Crystal, Space group, System, Method, Remark, Result
gas-phase ion-pair formation e⁻ + MoMeF3 → MoMeF2⁺ + F⁻ + e⁻, -, -, B2GP-PLYP-D3(BJ)//ωB97X-D3(BJ), not checked against measurements, 0 K thermochemical threshold energy 10.16 eV
gaseous SnMe3(OSiH3), -, name: trimethyl(siloxo)tin, binary-encounter-Bethe (BEB) theory on Hartree-Fock orbitals with an ωB97M-V threshold, not checked against measurements, total electron ionization cross section at 10 eV 0.0299 Å²; total electron ionization cross section at 12 eV 0.453 Å²; total electron ionization cross section at 15 eV 1.91 Å²; total electron ionization cross section at 20 eV 6.07 Å²; total electron ionization cross section at 30 eV 12.0 Å²; total electron ionization cross section at 50 eV 16.7 Å²
LaAu, No. 62, "r2SCAN-relaxed structure, b < c < a", LAK + Boltzmann transport with a constant mean free path, not checked against measurements, three-axis-averaged transverse orbital Δρ/ρ(0) at Bℓ = 100 T nm (ℓ the mean free path) 4.7 %; three-axis-averaged transverse orbital Δρ/ρ(0) at Bℓ = 1000 T nm (ℓ the mean free path) 110 %; orbital Δρ∥/ρ0 averaged over three axes at Bℓ = 100 T·nm 2.0 %; orbital Δρ∥/ρ0 averaged over three axes at Bℓ = 1000 T·nm 28 %
amorphous InGaZnO₄ (a-InGaZnO₄), -, "In atom (bonded to 4 O at 2.02 to 2.18 Å), quenched sample no. 4, free of defects", HSE06 on r2SCAN geometries, "such values missed their lab check, which had only other elements; a learned potential made the glass", C_Q (e²qQ/h) of ¹¹⁵In -158 MHz
"hydroxylated α-cristobalite SiO₂(101) (single silanols, 4.9 OH/nm²)", -, "band of the rock of CH3 bonded to C (mixed with the rock of CH3 bonded to N; the highest in wavenumber of 3 such; 5 modes per cell) at the reacting site after the step O-H* + Hf(NEtMe)4 → O-Hf(NEtMe)3* + HNEtMe, A_cell = 1.6 nm²", r2SCAN+rVV10, such values missed their lab check in r2SCAN+rVV10; the product may have lower forms, harmonic vibrational frequency of the band's lowest mode 1072 cm^-1; highest harmonic frequency in the band 1096 cm^-1
sapphire (Al₂O₃), -, "Zr_Al, charge 0, spin 1/2, about C1 symmetry, nucleus: Al with 6 O at 1.83 to 1.98 Å, 3.64 Å from the atom with the most spin", DFT-HSE06, the isotropic part lacks core polarization, ²⁷Al principal hyperfine constant Aii (smallest in magnitude) 17.2 MHz; intermediate-magnitude principal component of A(²⁷Al) 17.4 MHz; largest-magnitude principal value of the ²⁷Al hyperfine tensor 20.1 MHz
amorphous In-Ga oxide (In:Ga = 3:1), -, "O atom (bonded to 3 In and 1 Ga; 2.75 Å from the defect) at an O vacancy holding one H (charge -1; as H on metal; the missing O was bonded to 1 In and 2 Ga; nearest metals Ga at 1.8 Å, In at 2.0 Å, Ga at 2.7 Å, Ga at 3.0 Å and Ga at 3.5 Å)", DFT-r2SCAN, "not checked against measurements; a learned potential made the glass; it may ionize in a larger cell; metals trap two of the electrons, and in HSE06 such forms are almost never as stable as charge +1; without the cell's charged background, about 0.2 eV higher per unit of positive charge; with the core hole its sign may differ", "O 1s binding energy shift without final-state effects, relative to the O average in the defect-free film 0.27 eV; change in the atom's initial-state O 1s binding energy on introducing the defect 0.05 eV"
non-resonant production of the fragment ion pair B⁻ + PH₃⁺ by electron impact on gaseous B(PH₃), -, -, CCSD(T)//ωB97X-D3(BJ), not checked against measurements; a ground state's spin is unsure, 0 K thermochemical threshold energy 9.93 eV
a single Al adatom on monolayer MoS2 under 1.5% of biaxial tension, -, -, transition-state theory on rev-vdW-DF2 with r2SCAN+rVV10's prefactor, the same calculation in r2SCAN+rVV10 missed its lab check on barriers, adatom hop rate per path along the easy diffusion direction at 25 °C 4.7e+08 s⁻¹; adatom hop rate per path along the easy diffusion direction at 100 °C 2.9e+09 s⁻¹; adatom hop rate per path along the easy diffusion direction at 250 °C 2.4e+10 s⁻¹; adatom hop rate per path along the easy diffusion direction at 400 °C 7.7e+10 s⁻¹
gaseous [Lu(NEtMe)3]2, -, -, PBE0-D3(BJ), -, "dipole moment 1.58 D; energy of the highest occupied molecular orbital -5.29 eV; calculated HOMO/LUMO gap, ΔEH-L 4.83 eV; zero-point correction 1724.5 kJ mol⁻¹; entropy at 298 K and standard pressure 998 J/(mol K); harmonic IR peak position of the most intense band 2936 cm^-1"
Cu, No. 225, "Ar–vacancy complex, exposed to Ar at a partial pressure of 1 bar, vacancy population equilibrated, in the absence of compound formation", PBEsol on rescaled r2SCAN geometries, not checked against measurements, "log₁₀ ceq (dissolved Ar atoms per host atom, T = 100 °C) -86.0; log₁₀ ceq (dissolved Ar atoms per host atom, T = 400 °C) -50.5; log₁₀ ceq (dissolved Ar atoms per host atom, T = 800 °C) -34.0"
"bare cubic TaN(100), distorted", -, "reaction BuPO3H2 → O2P(OH)Bu* + H* (by O-H scission, on the surface's metal atoms; BuPO3H2 = butylphosphonic acid), slab cell with a surface area of 1.54 nm²", RPBE//r2SCAN+rVV10, r2SCAN+rVV10 missed its lab check on barriers; a structure isn't fully relaxed; its electronic state is in doubt; the ideal slab's distortion is peculiar to this cell, transition-state energy referenced to the reactants at infinite separation 0.15 eV
amorphous HfO2 with 6.7 OH per nm², -, "reaction OH* + MeSH → SMe* + H2O (MeSH = methanethiol), 1.19 nm² cell, gas at 10 Pa", transition-state theory on ωB97M-V//r2SCAN+rVV10, r2SCAN+rVV10 missed its lab check on sticking probabilities; an unconfirmed saddle; one patch of a glass that a learned potential made; the product isn't quite the equation's; the saddle may be that of another motion; with estimated vibrations, "log10 of net reaction events per site per second at 150 °C, disregarding competing reactions 1.7; log10 of net reaction events per site per second at 250 °C, disregarding competing reactions 2.0; log10 of net reaction events per site per second at 350 °C, disregarding competing reactions 2.0; log10 of net reaction events per site per second at 450 °C, disregarding competing reactions 1.9"
GaN, -, "Ti_Ga, charge state +1", DFT-PBEsol, "from a small supercell, whose images affect the defect strongly", on-site force constant of Ti along the softest direction 24.3 eV/Å²; on-site force constant of Ti along the intermediate principal axis 27.1 eV/Å²; on-site IFC of Ti (stiffest axis) 27.1 eV/Å²
elementary step NH₂* + O* → NH* + OH* on Al/Co-terminated CoAl(110), -, -, harmonic transition-state theory on optB88-vdW//rev-vdW-DF2, the same calculation in rev-vdW-DF2 missed its lab check on barriers; a lower minimum lies just before the saddle, base-10 logarithm of the per-site forward rate constant in s⁻¹ at 200 °C and unit coverages 4.2; base-10 logarithm of the per-site forward rate constant in s⁻¹ at 300 °C and unit coverages 5.8; base-10 logarithm of the per-site forward rate constant in s⁻¹ at 400 °C and unit coverages 6.9
gaseous AlC12H27O3 in the saturated vapor over solid Al2(OtBu)6, -, "molecular crystal, space group P-1, 1 formula unit per primitive cell, hypothetical packing copied from the In analogue, an ordered model of a disordered crystal", r2SCAN+rVV10//rev-vdW-DF2, the same calculation in rev-vdW-DF2 missed its lab check on differences between like compounds; melting and decomposition are ignored, mole fraction at T(P_vap = 1 Torr) 2.6e-10
β-Si3N4, P63/m, "P on Si's site next to P on Si's site, charge -1, spin 1/2, about C1 symmetry, nucleus: N with 3 Si at 1.72 to 1.74 Å, 3.04 Å from the atom with the most spin", PBEsol on HSE06 geometries, this charge is never the stable one, isotropic ¹⁴N hfcc 3.83 MHz; ¹⁴N anisotropic hyperfine constant b (A∥ = a + 2b) 1.73 MHz; CQ(¹⁴N) -2.27 MHz; ∫(ρ↑ − ρ↓) dV over the atom's Voronoi cell 0.044 electrons
H/TiN(100) with 1.4 H atoms nm⁻² adsorbed on the originally clean surface, -, A = 0.71 nm² per surface cell, r2SCAN+rVV10, from a provisional projection, bond-averaged H-Ti ICOHP for added H atoms with Ti coordination number 1 -3.38 eV; mean hydrogen–titanium bond order (ICOBI) for added hydrogen bound to 1 Ti 0.71
the aqueous cleavage of the P-O bond of PO(OH)2-OPO(OH)2 (a cluster model of phosphosilicate glass) by water (helped by H3PO4), -, "3 further explicit waters, etchant at 1 mol/L, direct path with no adduct", ωB97M-V/C-PCM//B3LYP-D4, this method missed its lab check; the change with temperature is unreliable, "log10 k (Eyring, per bond, k in s⁻¹, 80 °C, 1 M etchant) -5.1; log10 k (Eyring, per bond, k in s⁻¹, 160 °C, 1 M etchant) -1.8"
an isolated pair of neutral Ti and Ir atoms, -, "lowest electronic state found, head-on collision, by centre-of-mass energy", scalar-relativistic PBE0, "not checked against measurements; lacks spin-orbit coupling, which matters here", apsis of the collision at 1 eV 1.560 Å; apsis of the collision at 3 eV 1.516 Å; apsis of the collision at 10 eV 1.414 Å; apsis of the collision at 30 eV 1.264 Å; apsis of the collision at 100 eV 1.052 Å
B-Ta₂O₅, -, Ga_Ta, G₀W₀@r2SCAN + r2SCAN relaxation energies, the host's gap is unsure; the carriers probably lie mostly on the host's atoms; not converged with the cell's size; not checked against measurements, acceptor ionization energy (0/-) 1.18 eV
wurtzite AlN, P63mc, "Ge on Al's site, net spin 1 μB at charge 0 and 0 μB at charge -1", DFT-r2SCAN, one charge is never the lowest (negative U); such energies were too low in their lab check, "vertical photoionisation energy for electron release from charge state -1 2.49 eV; vertical transition energy for radiative hole capture, initial charge state -1 2.41 eV"
F-doped stepped Rh(211) (one dopant atom on the Rh site 4.5 Å below the surface), -, -, RPBE on rescaled rev-vdW-DF2 geometries, the same calculation in rev-vdW-DF2 missed its lab check on pure metals, "substitutional formation energy E_f (μ_F from gaseous HF minus 1/2 H₂, μ_Rh from bulk solid Rh) 3.87 eV"
gas-phase dissociative ionization e⁻ + Co(OMe)2 → Co(OMe)⁺ + OCH3 + 2 e⁻, -, -, PBE0-D3(BJ)//ωB97X-D3(BJ), not checked against measurements, 0 K thermochemical threshold energy 11.29 eV
fluorinated rutile SnO₂(110) (9.3 F/nm²), -, "reaction Sn(hfac)* + F* + Hhfac(g) → Sn(hfac)2* + HF(g) at a top Sn atom (originally bonded to 5 O and 1 F), A = 1.29 nm² per surface cell", RPBE//r2SCAN+rVV10, not checked against measurements; a state may be metastable; crowded by its periodic images; sensitive to the slab's thickness, ΔE_uptake of the ligand 1.44 eV
0.5 ML O(3-fold hollow)/Mo(110)-(2×1), -, "C atom (bonded to 2 H, C and S) of intact adsorbed BuSH, areal coverage of 0.89 per square nanometer", r2SCAN ΔSCF on r2SCAN+rVV10 geometries, "its lab check passed, but had no case like this; at best metastable, as a reacted form is lower", "EB(C 1s) (EF = 0, calibrated to one experimental line) 285.28 eV"
reaction Al(CH3CH(CH2)CH3)3* → Al(CH3CH(CH2)CH3)2* + CH3CH(CH2)CH3* on Al-terminated θ-CuAl2(001) precovered with 1.6 CH3CH(CH2)CH3 per nm², -, lateral cell area: 1.83 nm², optB88-vdW//rev-vdW-DF2, "the same calculation in rev-vdW-DF2 missed its lab check on clean surfaces' barriers; counts from the reactant's rearranged layer; the top may be too high, as its layer is in a higher form than the reactant's; no saddle, as the path falls straight to the products", E_max(proposed path) − E(gas-phase reactant) -1.62 eV
the gas-phase silylation NbF5 + Si2H6 → Nb(SiH3)F4 + SiH3F, -, -, ωB97X-D3(BJ), -, entropy of reaction at 298 K and 1 bar 21.2 J/(mol K); vibrational zero-point term in ΔrH 1.5 kJ mol⁻¹
zincblende ZnS, No. 216, "(Hᵢ + Na_Zn) complex, charge 0, C3v symmetry, local vibrational mode: the 3rd highest of 8, 2-fold degenerate", PBEsol at r2SCAN's lattice, -, "harmonic mode frequency ω (64-site supercell, Brillouin zone sampled at one point) 372 cm^-1"
cyclo[CH(CH₂CH₃)CH₂CH₂CH₂CH₂]* on Si-terminated CoSi₂(111), -, -, optB88-vdW//rev-vdW-DF2, the same calculation in rev-vdW-DF2 missed its lab check on binding energies, "harmonic ΔG_ads at 200 °C, 10 Pa 0.58 eV; harmonic ΔG_ads at 300 °C, 10 Pa 0.84 eV; harmonic ΔG_ads at 400 °C, 10 Pa 1.08 eV"
amorphous In-Zn oxide (In:Zn = 1:1), -, "O atom (bonded to 3 In; 3.15 Å from the defect) at an O vacancy holding two H (charge 0; as two H on metals; the missing O was bonded to 4 In; nearest metals In at 2.1 Å, In at 2.1 Å, In at 2.3 Å, In at 2.5 Å and In at 3.5 Å)", DFT-r2SCAN, not checked against measurements; a learned potential made the glass; includes a lasting rearrangement of the glass; with the core hole its sign may differ, "O 1s binding energy shift without final-state effects, relative to the O average in the defect-free film -0.63 eV; change in the atom's initial-state O 1s binding energy on introducing the defect -0.39 eV"
interstitial hydrogen in amorphous indium gallium oxide (In:Ga = 2:1), -, "sample size 32 (sites that can act as electron traps), Fermi level at EC", HISS, a learned potential made the glass, site fraction with stable q = +1 97 %; site fraction with stable q = -1 3 %